We ran r2SCAN meta-GGA on the Σ57 (558)[1-10] symmetric tilt grain boundary in bcc Mo and found that its minimum Mo-Mo distance is 2.43 angstrom.
When the (1 0 11)[010] symmetric tilt grain boundary in C11b MoSi2 is calculated with r2SCAN meta-GGA, the minimum Mo-Mo distance is 3.08 angstrom, the closest Mo-Si approach is 2.35 angstrom and the minimum Si-Si distance is 2.39 angstrom.